free-standing ZrO₂ slab (parent phase: polar orthorhombic Pca21, orientation: (001), cation layers: 4), 2 adsorbed H₂O per face in a 27 Å² cell, negative face given 1 H⁺ taken from the positive face, polar direction c | one-shot HSE06 on r2SCAN+rVV10 orbitals and geometries (remark: not checked against measurements) | surface energy σ (mean of both faces, relative to the crystal and free H2O at 0 K): -0.10 J m⁻² | ΔE vs. bulk m-phase (P21/c) and free H₂O at 0 K: 19.2 meV per cation | parent-crystal ΔE vs. bulk monoclinic (P21/c): 62.4 meV per cation